With isotropic Eliashberg theory in PBEsol, we obtain for CuBe (P213) a superconducting transition temperature from isotropic Eliashberg theory of 4.7 K.

With r²SCAN+rVV10, we obtain for Rb<sub>4</sub>Cu<sub>7</sub>Se<sub>7</sub> (rubidium copper selenide) (C222<sub>1</sub>) a mean atomic volume of 30.4 Å³ per atom.

Calculations on B4 S1 Zr3 (P6<sub>3</sub>/mmc) with r2SCAN yield a net spin moment of 0.00 μB/atom.

Calculations on Hf2Zr3Ir3 (P63/mcm) with a learned potential, harmonic, on a structure that the potential relaxed and DFT didn't yield a lowest Γ-point optical phonon frequency from a machine-learned potential (negative if imaginary) of 36 1/cm, a highest Γ-point phonon frequency without LO-TO splitting (machine-learning potential) of 220 1/cm, a lowest phonon frequency at cell-doubling wavevectors from a machine-learning potential (negative if imaginary) of 34 1/cm, an imaginary soft-mode frequency from an ML potential (most negative value, 0 if none) of 0 1/cm, a highest phonon frequency from a machine-learned interatomic potential of 221 1/cm and an average phonon frequency from a machine-learning interatomic potential of 125 1/cm.

Calculations on RbAu intermetallic (Fm-3m) (temperature: 300, bands: hse06, carriers: holes, doping: 19) with strained cells' stresses (r²SCAN+rVV10) yield a longitudinal modulus used as AMSET input of 20 GPa.

Calculations on B1 Be1 C1 Hf1 (P-3m1) with r2SCAN yield a G of 214 GPa and a Young's modulus of 492 GPa.

Calculations on Cu14CoGa5S20 (I-4) with r2SCAN (remark: the magnetic order is undecided) yield a largest atomic magnetic moment of 2.20 μ_B, a saturation magnetisation μ_0M_s of 0.03 T, an absolute spin polarisation at the Fermi level of 12 % and an energy by which FM order is favored over the best competing order of 3 meV per magnetic atom.

Calculations on the (310) surface of PaRu3B (Pm-3m) with r2SCAN yield a WF of 4.12 eV.

With r2SCAN, we obtain for γ-TeO<sub>2</sub> a G of 29 GPa and a Young's modulus of 65 GPa. When TeO2 (P41212) is measured, the Young's modulus is 45 GPa. When TeO2 (paratellurite, P41212) is measured, the shear modulus is 20.4 GPa (298 K, isotropic average).

With r²SCAN+rVV10, we obtain for Na<sub>2</sub>Te<sub>2</sub> (sodium telluride) (P6<sub>3</sub>/mmc) a crystallographic density D<sub>x</sub> of 3.99 g/cm3 and an energy of cohesion of 2.65 eV/atom.

Calculations on LiCo4GaO8 (F-43m) with r²SCAN+U yield a frequency shift per unit pressure of the highest Gamma-point phonon of 5.37 cm⁻¹ per GPa, a mode Grüneisen parameter γ<sub>i</sub> for the highest zone-centre optical mode of 1.49, a pressure slope dν/dP of the highest-wavenumber Raman band of 5.37 cm⁻¹ per GPa, a smallest zone-centre mode Grüneisen parameter γ<sub>i</sub> (ω > 50 cm⁻¹) of 0.26, a bulk modulus under hydrostatic pressure of 205 GPa and a maximum phonon frequency ω<sub>max</sub> at the Gamma point (no NAC) of 739 1/cm.

With r²SCAN+DMFT at 600 K with no U on the anions and a fixed double counting, we obtain for NaMn2Te3 (P63/mmc) a daylight transmittance of a 10 nm film of the metal from dynamical mean-field theory of 45 %, a PM-phase bandgap E<sub>g</sub> in the DMFT calculation of optical spectra of 0.0 eV, a DMFT optical spectral weight below 0.5 eV relative to band theory of 103 %, an absorption coefficient at a wavelength of 5000 nm from dynamical mean-field theory of 16.0 per μm, a reflectance at a wavelength of 5000 nm from dynamical mean-field theory of 72 % and an α<sub>sol</sub> (flat surface, DMFT) of 61 %.